{"compound": "Sr8PdGa2", "space_group": "C2/m", "method": "r2SCAN+rVV10", "N(E_F) [per eV per atom]": 0.57, "unrenormalized Sommerfeld coefficient γ_0 [mJ/(mol K²)]": 14.7}
{"compound": "CaYNiSe3", "space_group": "C2/m, no. 12", "method": "DFT (r2SCAN)", "N(E_F) [per eV per atom]": 0.26, "unrenormalized Sommerfeld coefficient γ_0 [mJ/(mol K²)]": 3.72}
{"compound": "Ba4PtN", "space_group": "C2/m", "method": "r2SCAN+rVV10", "N(E_F) [per eV per atom]": 0.48, "unrenormalized Sommerfeld coefficient γ_0 [mJ/(mol K²)]": 6.72}